First-principles data

A surface O atom (bonded to H and 3 Hf; donating an H bond to Cl; 2.5 Å below the adsorbate-free surface's top heavy atom) beside intact adsorbed SiMeCl3 on non-crystalline HfO2 carrying 6.7 OH per nm² of surface (coverage = 0.84/nm2) was studied in r2SCAN on r2SCAN+rVV10 geometries (remark: one small patch, and a learned potential made the glass; at best metastable, as a reacted form is lower; a bond of the surface opens), where its atoms-in-molecules (AIM) charge on O in the ground state equals -1.38 e and its final-state partial charge on O from Bader analysis, including the charge of the core hole equals -0.89 e.